DFT results

## Cs$_{5}$Se$_{3}$ (I4/m)
r2SCAN+rVV10 results
calculated VBM–CBM gap: 1.0 eV